Calculations on Si$_2$As$_2$O$_7$ in P-1 with r2SCAN+rVV10 yield an elastic constant C$_{44}$ of 6.9 GPa, an elastic constant C$_{55}$ of 17.6 GPa, an elastic constant C$_{66}$ of 21.8 GPa, an elastic constant C$_{14}$ of -2.7 GPa, an elastic constant C$_{15}$ of 3.4 GPa and an elastic constant C$_{16}$ of -19.3 GPa.
Calculations on CaYGa$_2$Al$_2$ in P-3m1 with r2SCAN yield an elastic constant C$_{11}$ of 162 GPa, an elastic constant C$_{12}$ of 38.8 GPa, an elastic constant C$_{13}$ of 25.3 GPa, an elastic constant C$_{33}$ of 75.8 GPa, an elastic constant C$_{44}$ of 35.4 GPa and an elastic constant C$_{14}$ of 3.0 GPa.
Calculations on C$_9$H$_3$F$_5$O$_2$ in P-1 with r2SCAN+rVV10 yield an elastic constant C$_{24}$ of -7.3 GPa, an elastic constant C$_{25}$ of 4.2 GPa, an elastic constant C$_{26}$ of 5.0 GPa, an elastic constant C$_{34}$ of -2.1 GPa, an elastic constant C$_{35}$ of 2.1 GPa and an elastic constant C$_{36}$ of -5.1 GPa.
With r2SCAN, we obtain for SrTaO2N in Cc an elastic constant C$_{44}$ of 112 GPa, an elastic constant C$_{55}$ of 110 GPa, an elastic constant C$_{66}$ of 116 GPa, an elastic constant C$_{15}$ of 8.2 GPa, an elastic constant C$_{25}$ of 1.0 GPa and an elastic constant C$_{35}$ of 3.9 GPa.
With r2SCAN, we obtain for LaFeC$_2$ in Cc an elastic constant C$_{46}$ of 4.1 GPa.
With r2SCAN+U, we obtain for BaNiFeF$_7$ in Cc an elastic constant C$_{46}$ of 2.5 GPa.
Calculations on rubidium hexafluoroscandate in Fm-3m with r2SCAN (remark: elastically unstable) yield an elastic constant C$_{11}$ of 84.4 GPa, an elastic constant C$_{12}$ of 10.7 GPa and an elastic constant C$_{44}$ of -8.3 GPa.
With r2SCAN+U, we obtain for MgNiGe$_2$O$_6$ in C2/c an elastic constant C$_{44}$ of 81.6 GPa, an elastic constant C$_{55}$ of 71.4 GPa, an elastic constant C$_{66}$ of 65.6 GPa, an elastic constant C$_{15}$ of 23.4 GPa, an elastic constant C$_{25}$ of 26.2 GPa and an elastic constant C$_{35}$ of 6.2 GPa.
Calculations on Sc$_7$Ir$_2$Te$_2$ in Imm2 with r2SCAN yield an elastic constant C$_{11}$ of 141 GPa, an elastic constant C$_{12}$ of 71.9 GPa, an elastic constant C$_{13}$ of 65.4 GPa, an elastic constant C$_{22}$ of 124 GPa, an elastic constant C$_{23}$ of 62.4 GPa and an elastic constant C$_{33}$ of 109 GPa.
Calculations on wurtzite mercury selenide with r2SCAN+rVV10 yield an elastic constant C$_{11}$ of 69.9 GPa, an elastic constant C$_{12}$ of 48.1 GPa, an elastic constant C$_{13}$ of 39.6 GPa, an elastic constant C$_{33}$ of 82.5 GPa and an elastic constant C$_{44}$ of 10.3 GPa.
With r2SCAN+rVV10, we obtain for KAs2 in C2/m an elastic constant C$_{11}$ of 43.1 GPa, an elastic constant C$_{12}$ of 4.4 GPa, an elastic constant C$_{13}$ of 15.4 GPa, an elastic constant C$_{22}$ of 93.2 GPa, an elastic constant C$_{23}$ of 18.2 GPa and an elastic constant C$_{33}$ of 44.8 GPa.
Calculations on ilmenite CdTiO3 in R-3 with r2SCAN yield an elastic constant C$_{11}$ of 302 GPa, an elastic constant C$_{12}$ of 158 GPa, an elastic constant C$_{13}$ of 109 GPa, an elastic constant C$_{33}$ of 222 GPa, an elastic constant C$_{44}$ of 42.5 GPa and an elastic constant C$_{14}$ of 10.6 GPa.